DFT results

r2SCAN meta-GGA gives LaCoZn2 (space group Cmcm) a G of 34.4 GPa, an E-modulus of 89.4 GPa, a transverse contraction ratio of 0.30, a crystal density of 7.35 g/cm3, a K of 72.9 GPa and an A_U of 1.9. r²SCAN+rVV10 predicts that KBaBi (space group P63/mmc) has a G of 13.7 GPa, an E-modulus of 34.5 GPa, a transverse contraction ratio of 0.25, a crystal density of 5.34 g/cm3, a K of 23.3 GPa and an A_U of 0.49. r2SCAN meta-GGA gives Ti2CoIr2CuAl2 (space group P-4m2) a G of 86.8 GPa, an E-modulus of 228 GPa, a transverse contraction ratio of 0.31, a crystal density of 9.95 g/cm3, a K of 200 GPa and an A_U of 1.0. r2SCAN meta-GGA predicts that FeCo6Al5 (space group Cmmm) has a G of 121 GPa, an E-modulus of 296 GPa, a transverse contraction ratio of 0.23, a crystal density of 6.60 g/cm3, a K of 180 GPa and an A_U of 0.59. r²SCAN+rVV10 predicts that Cd2Sn2As3P (space group C2) has a G of 26.8 GPa, an E-modulus of 70.0 GPa, a transverse contraction ratio of 0.31, a crystal density of 5.47 g/cm3, a K of 60.0 GPa and an A_U of 0.77. r2SCAN meta-GGA gives HoCr6Ge6 (space group Amm2) a G of 81.5 GPa, an E-modulus of 186 GPa, a transverse contraction ratio of 0.14, a crystal density of 7.43 g/cm3, a K of 81.5 GPa and an A_U of 0.22. r2SCAN meta-GGA predicts that Zr2ZnN (space group Cmcm) has a G of 93.2 GPa, an E-modulus of 232 GPa, a transverse contraction ratio of 0.24, a crystal density of 6.97 g/cm3, a K of 149 GPa and an A_U of 0.19. r2SCAN meta-GGA gives LiCu2F6 (space group P4_2/mnm) a G of 31.6 GPa, an E-modulus of 84.6 GPa, a transverse contraction ratio of 0.34, a crystal density of 4.35 g/cm3, a K of 86.1 GPa and an A_U of 1.5. r2SCAN meta-GGA gives CaIn2HfO6 (space group R3) a G of 63.4 GPa, an E-modulus of 168 GPa, a transverse contraction ratio of 0.32, a crystal density of 6.90 g/cm3, a K of 156 GPa and an A_U of 0.19. r2SCAN meta-GGA predicts that ScMgCu2 (space group Fm-3m) has a G of 42.7 GPa, an E-modulus of 110 GPa, a transverse contraction ratio of 0.29, a crystal density of 5.10 g/cm3, a K of 87.7 GPa and an A_U of 0.64. r2SCAN meta-GGA gives VCrMn2 (space group P4/mmm) a G of 87.9 GPa, an E-modulus of 203 GPa, a transverse contraction ratio of 0.15, a crystal density of 6.39 g/cm3, a K of 97.1 GPa and an A_U of 0.00. r2SCAN meta-GGA gives YPdAgIn (space group F-43m) a G of 24.3 GPa, an E-modulus of 67.3 GPa, a transverse contraction ratio of 0.39, a crystal density of 8.62 g/cm3, a K of 98.1 GPa and an A_U of 0.24. r²SCAN+U predicts that Mn6O5F7 (space group C2) has a G of 39.9 GPa, an E-modulus of 108 GPa, a transverse contraction ratio of 0.35, a crystal density of 4.39 g/cm3, a K of 114 GPa and an A_U of 6.4. r2SCAN meta-GGA gives Ba2CuIrO6 (space group I4/m) a G of 53.7 GPa, an E-modulus of 141 GPa, a transverse contraction ratio of 0.31, a crystal density of 7.81 g/cm3, a K of 112 GPa and an A_U of 1.1. r²SCAN+U predicts that CoMn4O8 (space group R-3m) has a G of 59.1 GPa, an E-modulus of 150 GPa, a transverse contraction ratio of 0.27, a crystal density of 4.47 g/cm3, a K of 101 GPa and an A_U of 1.9. r2SCAN meta-GGA predicts that Ta5W4 (space group I4/mmm) has a G of 68.9 GPa, an E-modulus of 189 GPa, a transverse contraction ratio of 0.37, a crystal density of 17.9 g/cm3, a K of 248 GPa and an A_U of 0.08. r2SCAN meta-GGA predicts that CaScCu2Si2 (space group P-3m1) has a G of 54.1 GPa, an E-modulus of 133 GPa, a transverse contraction ratio of 0.23, a crystal density of 4.22 g/cm3, a K of 79.4 GPa and an A_U of 0.96. r2SCAN meta-GGA predicts that LaAg2Zn2 (space group I4/mmm) has a G of 17.7 GPa, an E-modulus of 49.2 GPa, a transverse contraction ratio of 0.39, a crystal density of 7.75 g/cm3, a K of 74.5 GPa and an A_U of 1.0. r2SCAN meta-GGA predicts that La2Ga3Si (space group Pmm2) has a G of 62.3 GPa, an E-modulus of 148 GPa, a transverse contraction ratio of 0.19, a crystal density of 6.16 g/cm3, a K of 77.8 GPa and an A_U of 0.17. r2SCAN meta-GGA predicts that Sc5Co4Ni (space group P4/mmm) has a G of 63.6 GPa, an E-modulus of 158 GPa, a transverse contraction ratio of 0.24, a crystal density of 5.56 g/cm3, a K of 103 GPa and an A_U of 0.03. r2SCAN meta-GGA gives TiTaSb (space group I4/mmm) a G of 43.9 GPa, an E-modulus of 117 GPa, a transverse contraction ratio of 0.34, a crystal density of 9.93 g/cm3, a K of 116 GPa and an A_U of 4.0. r²SCAN+rVV10 gives CuAlSnSe4 (space group I-4) a G of 23.9 GPa, an E-modulus of 60.3 GPa, a transverse contraction ratio of 0.26, a crystal density of 5.07 g/cm3, a K of 42.4 GPa and an A_U of 0.85. r²SCAN+U gives Ba4Co3NbO12 (space group P1) a G of 68.4 GPa, an E-modulus of 175 GPa, a transverse contraction ratio of 0.28, a crystal density of 6.51 g/cm3, a K of 132 GPa and an A_U of 0.49. r2SCAN meta-GGA predicts that Hf4GaGe (space group I422) has a G of 91.3 GPa, an E-modulus of 223 GPa, a transverse contraction ratio of 0.22, a crystal density of 12.2 g/cm3, a K of 134 GPa and an A_U of 0.12.